DFT results

With r2SCAN+rVV10, we obtain for the Pt(111)/wz-Al0.86B0.14N(0001)/Pt(111) heterostructure under short-circuit conditions (8 cation planes thick, ordered alloy with zigzag chains of the rarer cation, fcc Pt strained to fit the film, abrupt single-domain model) (remark: this method missed its lab check; an electrode reconstructed; includes any change in the interface's bonding) a ΔΦ_B for electrons (P away from electrode − P toward electrode) of 0.05 eV and an effective screening length of 0.001 angstrom.
Calculations on a zero-bias MIM junction of FE Hf0.5Zr0.5O2(001) (Pca2_1) with V(111) on both sides (8 cation planes thick, ordered alloy, bcc V strained to fit the film, abrupt single-domain model, polarization counted from cubic fluorite) with r2SCAN+rVV10 (remark: this method missed its lab check; an electrode reconstructed; includes any change in the interface's bonding) yield a ΔΦ_B for electrons (P away from electrode − P toward electrode) of -0.21 eV and an effective screening length of -0.016 angstrom.